The (11-20) surface of 3R-CaSi2 (R-3m) (3.8 Å film) was studied in vdW-DF, where its density of electronic states g(E) within roughly 0.2 eV on either side of the Fermi level equals 0.418 states/eV per atom.

A neutral Al vacancy (next to 3 As and 1 P) in ordered AlP<sub>0.5</sub>As<sub>0.5</sub> (P3m1, No. 156) (36-atom supercell) was studied in DFT (r2SCAN) (remark: doubtful: the moment doesn't fit the electron count, so bands are partly filled on this k-mesh), where its total magnetization of the cell equals 1.221 μB and its highest spin moment of any atom equals 0.269 μB.